Calculated properties

hybrid DFT (HSE06) predicts that monoclinic ZrSnSe$_{2}$Te$_{2}$ in P2/m, No. 10 has a D(E) averaged from about 0.2 eV below to about 0.2 eV above E$_{F}$ of 0.221 states/eV per atom.